[HISS] CuAu-I ordered InGaAs2 (space group P-4m2), Ag on Ga's site, net spin 1 μB at charge -1 and 0 μB at charge -2 (remark: such barriers missed their lab check, and real ones can be far lower): Eb,n (classical, CC diagram, q = -1 before capture) = 0.19 eV, Marcus barrier for electron capture in charge state -1 = 0.21 eV, Marcus barrier for hole capture in charge state -2 = 0.49 eV
[DD-r²SCAN] wurtzite aluminium nitride, strontium replacing aluminum, total magnetic moment 1 μB for q = 0 and 0 μB for q = -1 (remark: from an extrapolated curve; such barriers missed their lab check, and real ones can be far lower): ΔEb for hole capture, q = -1 (classical, from potential energy curves along the configuration coordinate) = 0.33 eV
[HISS] HfZrO4 (space group Pc), Ta on Hf's site, net spin 2 μB at charge -1 and 1 μB at charge -2 (remark: one charge is never the lowest (negative U); the carrier changes its orbital on the way; from an extrapolated curve; such barriers missed their lab check, and real ones can be far lower): Eb,n (classical, CC diagram, q = -1 before capture) = 0.53 eV, Marcus barrier for electron capture in charge state -1 = 0.33 eV
[DD-r²SCAN] indium gallium zinc oxide (InGaZnO₄) (space group P2/m, monoclinic), indium vacancy, with an ordered cation distribution, In sublattice site surrounded by 6 O at 2.19 Å on average, net spin moment 1 μB when the charge is 0 and 2 μB when it is -1, in a metastable geometry when it is 0 (remark: may be a broken-symmetry spin state; one charge is never the lowest (negative U); the carrier's state changes on the way, so the curve is extrapolated; from an extrapolated curve; such barriers missed their lab check, and real ones can be far lower): Eb,n (classical, CC diagram, q = 0 before capture) = 0.36 eV
[r2SCAN meta-GGA] rock-salt magnesium monoxide, rhenium replacing magnesium, total magnetic moment 1 μB for q = +4 and 2 μB for q = +3 (remark: an unsure charge correction; the carrier changes its orbital on the way; one charge would lose its carrier to a band; such barriers missed their lab check, and real ones can be far lower): ΔEb for hole capture, q = +3 (classical, from potential energy curves along the configuration coordinate) = 0.41 eV, Marcus barrier for hole capture in charge state +3 = 0.40 eV
[HISS] tetragonal strontium titanium oxide, chromium replacing titanium, total magnetic moment 2 μB for q = 0 and 3 μB for q = -1 (remark: the carrier changes its orbital on the way; depends on the cell's size; may include a distortion of the host itself; such barriers missed their lab check, and real ones can be far lower): Eb,n (classical, CC diagram, q = 0 before capture) = 0.33 eV, Marcus barrier for electron capture in charge state 0 = 0.41 eV, Marcus barrier for hole capture in charge state -1 = 0.00 eV
[HSE06 hybrid DFT] BN (space group F-43m), B on N's site, net spin 2 μB at charge 0 and 1 μB at charge -1 (remark: the spin is unsure; from an extrapolated curve; such barriers missed their lab check, and real ones can be far lower): Eb,n (classical, CC diagram, q = 0 before capture) = 1.77 eV, ΔEb for hole capture, q = -1 (classical, from potential energy curves along the configuration coordinate) = 1.27 eV
[DD-r²SCAN] A-type lanthanum(III) oxide, carbon replacing oxygen, total magnetic moment 2 μB for q = +2 and 1 μB for q = +1 (remark: one charge is never the lowest (negative U); the host also self-traps holes; such barriers missed their lab check, and real ones can be far lower): ΔEb for hole capture, q = +1 (classical, from potential energy curves along the configuration coordinate) = 1.77 eV, Marcus barrier for hole capture in charge state +1 = 1.43 eV
[HISS] beta-trisilicon tetranitride (space group P6₃/m, hexagonal), carbon replacing silicon paired with germanium replacing silicon, total magnetization (μB): 1 for q = +1, 0 for q = 0, metastable minimum for q = 0 (remark: one vibration describes it poorly; from an extrapolated curve; such barriers missed their lab check, and real ones can be far lower): ΔEb for hole capture, q = 0 (classical, from potential energy curves along the configuration coordinate) = 0.14 eV, Marcus barrier for hole capture in charge state 0 = 0.04 eV
[r2SCAN meta-GGA] diamond cubic elemental silicon (space group Fd3̄m, cubic), substitutional carbon impurity paired with an iron interstitial, total magnetization (μB): 3 for q = +1, 2 for q = 0, metastable minimum for q = 0 (remark: the pair isn't bound at some charges; from an extrapolated curve; such barriers missed their lab check, and real ones can be far lower): ΔEb for hole capture, q = 0 (classical, from potential energy curves along the configuration coordinate) = 0.26 eV
[HISS] 2H-tungsten(IV) selenide, phosphorus replacing selenium, total magnetic moment 1 μB for q = 0 and 0 μB for q = -1 (remark: from an extrapolated curve; such barriers missed their lab check, and real ones can be far lower): ΔEb for hole capture, q = -1 (classical, from potential energy curves along the configuration coordinate) = 0.07 eV, Marcus barrier for hole capture in charge state -1 = 0.03 eV
[r2SCAN meta-GGA] 3C-gallium monophosphide, gallium vacancy, total magnetic moment 2 μB for q = -1 and 1 μB for q = -2 (remark: the carrier changes its orbital on the way; from an extrapolated curve; such barriers missed their lab check, and real ones can be far lower): ΔEb for hole capture, q = -2 (classical, from potential energy curves along the configuration coordinate) = 0.58 eV
[DD-r²SCAN] monoclinic ZrO2 (space group P21/c), C on O's site, on the O site with 3 Zr neighbours at a mean 2.09 Å, net spin 1 μB at charge +5 and 0 μB at charge +4, in a metastable form at charge +5 (remark: it has rearranged away from the named sites; one charge is never the lowest (negative U); one vibration describes it poorly; the host also self-traps holes; such barriers missed their lab check, and real ones can be far lower): ΔEb for hole capture, q = +4 (classical, from potential energy curves along the configuration coordinate) = 0.05 eV, Marcus barrier for hole capture in charge state +4 = 0.01 eV
[HISS] α-quartz SiO2 (space group P3221), Hf on Si's site next to interstitial F, net spin 1 μB at charge 0 and 0 μB at charge -1, in a metastable form at charge 0 (remark: such barriers missed their lab check, and real ones can be far lower): Eb,n (classical, CC diagram, q = 0 before capture) = 1.83 eV, Marcus barrier for hole capture in charge state -1 = 0.01 eV
[DD-r²SCAN] wurtzite gallium mononitride (space group P6₃mc, hexagonal), beryllium replacing gallium paired with zinc replacing gallium, total magnetic moment 1 μB for q = -1 and 0 μB for q = -2 (remark: the pair isn't bound at some charges; such barriers missed their lab check, and real ones can be far lower): Eb,n (classical, CC diagram, q = -1 before capture) = 0.56 eV, Marcus barrier for electron capture in charge state -1 = 1.04 eV, Marcus barrier for hole capture in charge state -2 = 0.15 eV
[HSE06 hybrid DFT] α-aluminium oxide, nickel interstitial, total magnetic moment 1 μB for q = -1 and 0 μB for q = -2 (remark: one charge is never the lowest (negative U); one vibration describes it poorly; such barriers missed their lab check, and real ones can be far lower): Eb,n (classical, CC diagram, q = -1 before capture) = 0.13 eV
[HSE06 hybrid DFT] β-gallia, gold replacing gallium, Ga site type: 6 × O at mean 2.00 Å, spin polarization 1 μB at q = +1 and 0 μB at q = 0 (remark: such barriers missed their lab check, and real ones can be far lower): Eb,n (classical, CC diagram, q = +1 before capture) = 0.20 eV, Marcus barrier for electron capture in charge state +1 = 0.24 eV
[HSE06 hybrid DFT] diamond-cubic Ge (space group Fd-3m), Bi on Ge's site next to C on Ge's site, net spin 1 μB at charge 0 and 0 μB at charge -1 (remark: from an extrapolated curve; such barriers missed their lab check, and real ones can be far lower): Eb,n (classical, CC diagram, q = 0 before capture) = 0.00 eV, ΔEb for hole capture, q = -1 (classical, from potential energy curves along the configuration coordinate) = 0.41 eV
[r2SCAN meta-GGA] carbon (C) (space group Fd3̄m, cubic), substitutional beryllium impurity paired with a substitutional oxygen impurity, total magnetic moment 1 μB for q = -1 and 0 μB for q = -2 (remark: such barriers missed their lab check, and real ones can be far lower): Eb,n (classical, CC diagram, q = -1 before capture) = 0.04 eV, Marcus barrier for electron capture in charge state -1 = 0.02 eV
[HISS] rhombohedral perovskite lanthanum aluminum oxide, tin replacing aluminum, total magnetic moment 1 μB for q = 0 and 0 μB for q = -1 (remark: one charge is never the lowest (negative U); such barriers missed their lab check, and real ones can be far lower): Eb,n (classical, CC diagram, q = 0 before capture) = 0.11 eV
[r2SCAN meta-GGA] anatase titanium(IV) oxide (space group I4₁/amd, tetragonal), copper replacing titanium, total magnetic moment 4 μB for q = +1 and 3 μB for q = 0 (remark: the same atoms are lower as another defect; the host also self-traps holes; from an extrapolated curve; such barriers missed their lab check, and real ones can be far lower): ΔEb for hole capture, q = 0 (classical, from potential energy curves along the configuration coordinate) = 0.12 eV, Marcus barrier for hole capture in charge state 0 = 0.13 eV
[DD-r²SCAN] 4H-SiC (space group P63mc), Si on C's site next to interstitial F, on the hexagonal site of C, net spin 0 μB at charge +1 and 1 μB at charge 0, in a metastable form at charge +1 (remark: one charge is never the lowest (negative U); the carrier changes its orbital on the way; one vibration describes it poorly; such barriers missed their lab check, and real ones can be far lower): ΔEb for hole capture, q = 0 (classical, from potential energy curves along the configuration coordinate) = 0.31 eV
[DD-r²SCAN] bixbyite indium sesquioxide (space group Ia3̄, cubic), tin replacing indium paired with an indium vacancy, In sites: CN = 6 to O, d_avg = 2.18 Å, and CN = 6 to O, d_avg = 2.19 Å, M = 2 μB (q = +2), 1 μB (q = +1) (remark: such barriers missed their lab check, and real ones can be far lower): Eb,n (classical, CC diagram, q = +2 before capture) = 0.30 eV, Marcus barrier for electron capture in charge state +2 = 0.35 eV
[DD-r²SCAN] monoclinic HfO2 (space group P21/c), Ta on Hf's site next to interstitial H, net spin 1 μB at charge +1 and 0 μB at charge 0, in a metastable form at charge +1 (remark: one charge is never the lowest (negative U); a lower electronic state was found; the carrier changes its orbital on the way; one vibration describes it poorly; the host also self-traps holes; such barriers missed their lab check, and real ones can be far lower): ΔEb for hole capture, q = 0 (classical, from potential energy curves along the configuration coordinate) = 0.55 eV, Marcus barrier for hole capture in charge state 0 = 0.03 eV